DFT results

According to PET-MAD-S 1.6 (machine-learned potential), Ag2TcF6 [P-3m1] has a formation energy of -1.71 eV atom⁻¹.
According to LDA, Cu7Ag [Fm-3m] has a formation energy of 0.07 eV atom⁻¹.
At the SCAN+rVV10 level, Hg2Zn5Te7 [I-4m2] (remark: doubtful: it includes the strain energy of another functional's geometry) shows a formation energy of -0.35 eV atom⁻¹.
At the PET-OMAD-S (machine-learned potential) level, Hg4LaZn [Pmma] shows a formation energy of -0.31 eV atom⁻¹.
At the r2SCAN+rVV10+SOC level, HfZr3Pb2As2 [P-3m1] (P-3m1 chemical order, 0% hetero-pairs) (remark: doubtful: it includes the strain energy of another functional's geometry) shows a formation energy of -0.79 eV atom⁻¹.
At the HSE06 level, MgNb3Ir2NiIn2 [Amm2] shows a formation energy of -0.34 eV atom⁻¹.
At the MS2 level, Sn3CuAg2 [R-3c] (remark: doubtful: it includes the strain energy of another functional's geometry) shows a formation energy of -0.01 eV atom⁻¹.
According to PBEsol, AgPd7Al8 [Cm] has a formation energy of -0.66 eV atom⁻¹.